Formula  Symmetry  Case  Theory  Result
ZrTiSi4  P21/m  Hf substituting for Zr, 1 in 4  DFT-PBE  a 7.238 Å; unit-cell edge length b 3.625 Å; c lattice constant 7.340 Å; doped-site bond distance d_avg, averaged over the 10 nearest neighbours 2.791 Å; change in cell volume per atom -0.356 %
CdSnO3  C2/m  -  DFT-PBEsol  a 11.98 Å; unit-cell edge length b 3.257 Å; c lattice constant 7.340 Å